Computed values

C<sub>8</sub>H<sub>4</sub>K<sub>2</sub>O<sub>4</sub> (space group P2<sub>1</sub>/c) / r²SCAN+rVV10 / electron density of states mass 5.9 m_e / effective density of conduction states at 300 K 3.6e+20 per cm³ / distance to the next conduction band 0.00 eV / hole mass 7.7 m_e / hole density of states mass 11 m_e / effective density of valence states at 300 K 8.9e+20 per cm³
LiSrYS<sub>3</sub> (space group C2/m) / r2SCAN meta-GGA / electron density of states mass 0.49 m_e / effective density of conduction states at 300 K 8.5e+18 per cm³ / distance to the next conduction band 0.82 eV / hole mass 1.4 m_e / hole density of states mass 3.1 m_e / effective density of valence states at 300 K 1.3e+20 per cm³
CuAuSe3S (space group P21/m) / r2SCAN meta-GGA / electron density of states mass 0.79 m_e / effective density of conduction states at 300 K 1.8e+19 per cm³ / distance to the next conduction band 0.78 eV / hole mass 0.53 m_e / hole density of states mass 0.72 m_e / effective density of valence states at 300 K 1.5e+19 per cm³
CrXeF<sub>6</sub> (space group P2<sub>1</sub>/c) / r²SCAN+U+rVV10 / electron density of states mass 37 m_e / effective density of conduction states at 300 K 5.7e+21 per cm³ / distance to the next conduction band of its spin 0.00 eV / hole density of states mass 22 m_e / effective density of valence states at 300 K 2.6e+21 per cm³ / distance to the next valence band of its spin 0.00 eV
Rb2Li2PuTe4 (space group C2/m) / r²SCAN+rVV10 / electron density of states mass 6.2 m_e / effective density of conduction states at 300 K 3.9e+20 per cm³ / distance to the next conduction band of its spin 0.05 eV / hole mass 2.3 m_e / hole density of states mass 4.0 m_e / effective density of valence states at 300 K 2e+20 per cm³
NH<sub>4</sub>Br phase IV / r²SCAN+rVV10 / electron density of states mass 0.33 m_e / effective density of conduction states at 300 K 4.8e+18 per cm³ / distance to the next conduction band 2.57 eV / hole mass 1.5 m_e / hole density of states mass 5.9 m_e / effective density of valence states at 300 K 3.6e+20 per cm³
MnCr<sub>2</sub>GeS<sub>6</sub> (space group R3) / r2SCAN meta-GGA / electron density of states mass 1.6 m_e / effective density of conduction states at 300 K 5e+19 per cm³ / distance to the next conduction band of its spin 0.28 eV / distance to the conduction bottom of the other spin 0.07 eV / hole mass 1.4 m_e / hole density of states mass 1.6 m_e
CoV<sub>2</sub>O<sub>6</sub> (space group C2/c) / r²SCAN+U / electron density of states mass 6.3 m_e / effective density of conduction states at 300 K 4e+20 per cm³ / distance to the next conduction band of its spin 0.00 eV / distance to the conduction bottom of the other spin 0.03 eV / hole mass 9.2 m_e / hole density of states mass 8.4 m_e
C<sub>3</sub>H<sub>7</sub>N<sub>3</sub>O<sub>3</sub>S (space group P2<sub>1</sub>/c) / r²SCAN+rVV10 / electron density of states mass 11 m_e / effective density of conduction states at 300 K 8.9e+20 per cm³ / distance to the next conduction band 0.00 eV / hole density of states mass 29 m_e / effective density of valence states at 300 K 3.9e+21 per cm³ / distance to the next valence band 0.00 eV
Cm2CF2 (space group P-3m1) / r2SCAN meta-GGA / electron density of states mass 0.92 m_e / effective density of conduction states at 300 K 2.2e+19 per cm³ / distance to the next conduction band of its spin 0.00 eV / hole mass 2.0 m_e / hole density of states mass 6.2 m_e / effective density of valence states at 300 K 3.9e+20 per cm³
Re4Xe3O10F14 (space group P-1) / r²SCAN+rVV10 / electron density of states mass 9.6 m_e / effective density of conduction states at 300 K 7.4e+20 per cm³ / distance to the next conduction band 0.34 eV / hole mass 14 m_e / hole density of states mass 15 m_e / effective density of valence states at 300 K 1.4e+21 per cm³
Ag3RuF7 (space group Cm) / r2SCAN meta-GGA / electron density of states mass 5.3 m_e / effective density of conduction states at 300 K 3.1e+20 per cm³ / distance to the next conduction band 1.16 eV / hole mass 5.2 m_e / hole density of states mass 7.9 m_e / effective density of valence states at 300 K 5.6e+20 per cm³
BaBe(AsO<sub>4</sub>)F (space group Cc) / r2SCAN meta-GGA / electron density of states mass 0.54 m_e / effective density of conduction states at 300 K 1e+19 per cm³ / distance to the next conduction band 1.24 eV / hole mass 12 m_e / hole density of states mass 17 m_e / effective density of valence states at 300 K 1.7e+21 per cm³
Ni3(P2O7)2 (space group P1) / r²SCAN+U / electron density of states mass 8.8 m_e / effective density of conduction states at 300 K 6.6e+20 per cm³ / distance to the next conduction band of its spin 0.08 eV / hole mass 40 m_e / hole density of states mass 11 m_e / effective density of valence states at 300 K 8.6e+20 per cm³
NaRuBr<sub>6</sub> (space group P4<sub>2</sub>/m) / r²SCAN+rVV10 / electron density of states mass 4.9 m_e / effective density of conduction states at 300 K 2.7e+20 per cm³ / distance to the next conduction band of its spin 0.00 eV / hole mass 5.2 m_e / hole density of states mass 4.6 m_e / effective density of valence states at 300 K 2.5e+20 per cm³
Na2UO2Se2 (space group C2/m) / r2SCAN meta-GGA / electron density of states mass 26 m_e / effective density of conduction states at 300 K 3.3e+21 per cm³ / distance to the next conduction band 0.01 eV / hole mass 2.2 m_e / hole density of states mass 5.5 m_e / effective density of valence states at 300 K 3.2e+20 per cm³
K3TlNp2S6 (space group C2/m) / r²SCAN+rVV10 / electron density of states mass 13 m_e / effective density of conduction states at 300 K 1.1e+21 per cm³ / distance to the next conduction band of its spin 0.09 eV / hole mass 2.1 m_e / hole density of states mass 2.8 m_e / effective density of valence states at 300 K 1.2e+20 per cm³
C12H8Br2N2O2Os (space group Pc) / r²SCAN+rVV10 / electron density of states mass 8.0 m_e / effective density of conduction states at 300 K 5.7e+20 per cm³ / distance to the next conduction band 0.00 eV / hole mass 4.3 m_e / hole density of states mass 5.8 m_e / effective density of valence states at 300 K 3.5e+20 per cm³
K<sub>5</sub>OBrCl<sub>2</sub> (space group Immm) / r²SCAN+rVV10 / electron density of states mass 0.45 m_e / effective density of conduction states at 300 K 7.6e+18 per cm³ / distance to the next conduction band 1.82 eV / hole mass 1.8 m_e / hole density of states mass 6.9 m_e / effective density of valence states at 300 K 4.5e+20 per cm³
Na<sub>2</sub>LiIrH<sub>6</sub> (space group P-3m1) / r2SCAN meta-GGA / electron density of states mass 1.3 m_e / effective density of conduction states at 300 K 3.8e+19 per cm³ / distance to the next conduction band 1.35 eV / hole mass 13 m_e / hole density of states mass 27 m_e / effective density of valence states at 300 K 3.6e+21 per cm³
K<sub>3</sub>AgCo<sub>2</sub>Br<sub>8</sub> (space group P-3m1) / r²SCAN+U+rVV10 / electron density of states mass 5.9 m_e / effective density of conduction states at 300 K 3.6e+20 per cm³ / distance to the next conduction band of its spin 0.10 eV / hole mass 1.9 m_e / hole density of states mass 3.9 m_e / effective density of valence states at 300 K 1.9e+20 per cm³
Na<sub>5</sub>Ho<sub>4</sub>Si<sub>4</sub>O<sub>16</sub>F (space group I-4) / r2SCAN meta-GGA / electron density of states mass 0.50 m_e / effective density of conduction states at 300 K 8.9e+18 per cm³ / distance to the next conduction band 1.08 eV / hole mass 9.2 m_e / hole density of states mass 12 m_e / effective density of valence states at 300 K 1e+21 per cm³
C<sub>4</sub>H<sub>5</sub>N<sub>3</sub>O<sub>5</sub> (space group Cmc2<sub>1</sub>) / r²SCAN+rVV10 / electron density of states mass 4.7 m_e / effective density of conduction states at 300 K 2.6e+20 per cm³ / distance to the next conduction band 0.48 eV / hole mass 4.0 m_e / hole density of states mass 7.8 m_e / effective density of valence states at 300 K 5.4e+20 per cm³
Rb2RuO4 (space group Pnma) / r2SCAN meta-GGA / electron density of states mass 18 m_e / effective density of conduction states at 300 K 1.9e+21 per cm³ / distance to the next conduction band of its spin 0.00 eV / hole density of states mass 20 m_e / effective density of valence states at 300 K 2.3e+21 per cm³ / distance to the next valence band of its spin 0.00 eV
NaRaPS<sub>4</sub> (space group P2<sub>1</sub>/m) / r²SCAN+rVV10 / electron density of states mass 1.2 m_e / effective density of conduction states at 300 K 3.2e+19 per cm³ / distance to the next conduction band 0.66 eV / hole mass 1.2 m_e / hole density of states mass 2.6 m_e / effective density of valence states at 300 K 1.1e+20 per cm³
Rb<sub>2</sub>KHg<sub>2</sub>Cl<sub>7</sub> (space group I4/mmm) / r²SCAN+rVV10 / electron density of states mass 0.50 m_e / effective density of conduction states at 300 K 8.9e+18 per cm³ / distance to the next conduction band 1.54 eV / hole mass 1.2 m_e / hole density of states mass 5.6 m_e / effective density of valence states at 300 K 3.3e+20 per cm³
Y2In3PuTe6 (space group C2/m) / r²SCAN+rVV10 / electron density of states mass 10 m_e / effective density of conduction states at 300 K 8.5e+20 per cm³ / distance to the next conduction band of its spin 0.00 eV / hole mass 0.85 m_e / hole density of states mass 1.2 m_e / effective density of valence states at 300 K 3.4e+19 per cm³
C<sub>10</sub>H<sub>10</sub>N<sub>4</sub>O<sub>8</sub>U (space group P-1) / r²SCAN+rVV10 / electron density of states mass 36 m_e / effective density of conduction states at 300 K 5.5e+21 per cm³ / distance to the next conduction band 0.00 eV / hole mass 8.2 m_e / hole density of states mass 12 m_e / effective density of valence states at 300 K 1.1e+21 per cm³
Na<sub>2</sub>SrUF<sub>8</sub> (space group I-4m2) / r²SCAN+U / electron density of states mass 29 m_e / effective density of conduction states at 300 K 3.9e+21 per cm³ / distance to the next conduction band of its spin 0.00 eV / distance to the conduction bottom of the other spin 1.06 eV / hole density of states mass 26 m_e / effective density of valence states at 300 K 3.3e+21 per cm³
PbO (space group Imm2) / r²SCAN+rVV10 / electron density of states mass 0.56 m_e / effective density of conduction states at 300 K 1e+19 per cm³ / distance to the next conduction band 1.04 eV / hole mass 1.1 m_e / hole density of states mass 1.7 m_e / effective density of valence states at 300 K 5.4e+19 per cm³
C<sub>24</sub>H<sub>18</sub>N<sub>10</sub>O<sub>10</sub> (space group P-1) / r²SCAN+rVV10 / electron density of states mass 4.5 m_e / effective density of conduction states at 300 K 2.4e+20 per cm³ / distance to the next conduction band 0.03 eV / hole density of states mass 18 m_e / effective density of valence states at 300 K 1.9e+21 per cm³ / distance to the next valence band 0.59 eV
Y<sub>3</sub>VO<sub>6</sub> (space group R-3) / r²SCAN+U / electron density of states mass 12 m_e / effective density of conduction states at 300 K 1e+21 per cm³ / distance to the next conduction band of its spin 0.04 eV / distance to the conduction bottom of the other spin 1.09 eV / hole mass 14 m_e / hole density of states mass 13 m_e